| formula | system | theory | remark | result |
|---|---|---|---|---|
| Ir(Me-amd)(CO)2 adsorbed on Ir(111) precovered with 6.2 CN per nm² | 1.61 nm² cell, Me-amd: N,N'-dimethylacetamidinate | rev-vdW-DF2 | this method missed its lab check on clean surfaces; the layer rearranges into a higher form than its reference, and a lower one may exist; the search may have missed a lower arrangement of the layer | adsorption energy, with more negative values meaning stronger binding -3.73 eV |
| CH3 adsorbed on Al/Rh-terminated RhAl(110) precovered with 3.0 PF3 per nm² | 1.01 nm² cell | rev-vdW-DF2 | this method missed its lab check on clean surfaces | adsorption energy, with more negative values meaning stronger binding -1.94 eV; coverage-induced change in adsorption energy from the clean surface (positive if weaker) -0.02 eV |
| HCOOH(ads) on CH2CHCHCH2-precovered Ru(0001) with a CH2CHCHCH2 areal density of 2.0 × 10^14 cm⁻² | in-plane cell area 1.02 nm² | rev-vdW-DF2 | this method missed its lab check on clean surfaces | adsorption energy, with more negative values meaning stronger binding -0.84 eV; coverage-induced change in adsorption energy from the clean surface (positive if weaker) 0.01 eV |
| AlI3 adsorbed on Al/Cu-terminated η2-CuAl(001) (axes b < c < a) | - | RPBE//rev-vdW-DF2 | the same calculation in rev-vdW-DF2 missed its lab check | adsorption energy, with more negative values meaning stronger binding -1.45 eV; E_f [reference phases: Al(s), HI(g), H2(g)] -4.13 eV |
| c-CH(CH2CH3)CH2CH2CH2CH2 on RuAl(110) with mixed Al/Ru termination | - | optB88-vdW//rev-vdW-DF2 | the same calculation in rev-vdW-DF2 missed its lab check | adsorption energy, with more negative values meaning stronger binding -1.08 eV; formation energy relative to CH4(g) and H2(g) 3.57 eV |
| atomic chlorine on the silicon-terminated (112) face of tetragonal WSi2 precovered with fluorine at 9.6 atoms/nm² | in-plane cell area 1.24 nm² | optB88-vdW//rev-vdW-DF2 | the same calculation in rev-vdW-DF2 missed its lab check on clean surfaces; the surface itself rearranges; the layer rearranges into a higher form than its reference, and a lower one may exist; may include a further rebuilding of the surface | adsorption energy, with more negative values meaning stronger binding -3.42 eV; coverage-induced change in adsorption energy from the clean surface (positive if weaker) 0.38 eV |
| Al(N(CH3)2)(CH3)2* on D0₂₃-ZrAl3(110) (Al-terminated) | - | rev-vdW-DF2 | this method missed its lab check; some starts fell apart, so it may be short-lived | adsorption energy, with more negative values meaning stronger binding -1.98 eV; E_form using solid Al and CH4, NH3 and H2 gases as references 0.86 eV |
| SiH3Cl on CO-precovered (9.7 nm⁻²) Si-terminated tetragonal MoSi2(112) | in-plane cell area 1.24 nm² | r2SCAN+rVV10//rev-vdW-DF2 | the same calculation in rev-vdW-DF2 missed its lab check on clean surfaces; the surface itself rearranges; the layer rearranges into a lower form than its reference; an adsorbed state may be short-lived; the layer has a lower arrangement that the search missed; may include a further rebuilding of the surface | adsorption energy, with more negative values meaning stronger binding -0.34 eV; coverage-induced change in adsorption energy from the clean surface (positive if weaker) 0.01 eV |
| C2H4 adsorbed on bare β-Ga2O3(010) | coverage 0.73 per nm², intact | HSE06-D3//r2SCAN+rVV10 | the surface is metastable, as it has a lower form; a bond of the surface opens | Ead (negative values indicate attraction to the surface) -2.09 eV |
| chlorine atom adsorbed on Ni/Si-terminated NiSi (111) at a N(CH3)2 precoverage of 3.5 per nm² | in-plane cell area 1.16 nm² | optB88-vdW//rev-vdW-DF2 | the same calculation in rev-vdW-DF2 missed its lab check on clean surfaces | adsorption energy, with more negative values meaning stronger binding -3.50 eV; coverage-induced change in adsorption energy from the clean surface (positive if weaker) 0.32 eV |
| RhCl(PF3)2 adsorbed on Rh(211) precovered with 7.3 CO per nm² | 1.78 nm² cell | optB88-vdW//rev-vdW-DF2 | the same calculation in rev-vdW-DF2 missed its lab check on clean surfaces; it may split as it lands | adsorption energy, with more negative values meaning stronger binding -3.27 eV |
| N2 adsorbed on F-terminated Si(100)-(2×1) with one F per dimer atom | coverage 0.85 × 10¹⁴ cm⁻², molecular state | ωB97M-V//r2SCAN+rVV10 | not checked against measurements | Ead (negative values indicate attraction to the surface) -0.19 eV |